DFT results

We ran RPBE on a lone Co adatom on an Mg-doped Co(0001) surface (1/4 of top-layer sites substituted) (remark: the added element's arrangement is assumed) and found that its shortest interatomic distance to Co at the equilibrium adsorption site (lowest in energy) is 2.29 Å, its adatom z coordinate at its ground-state site, with the clean surface's topmost atom at z = 0 is 0.83 Å, its Bader charge at the lowest-energy site is -0.43 e and its abs(m_s) of the adatom from Hirshfeld partitioning, lowest-energy adsorption site is 2.10 μB.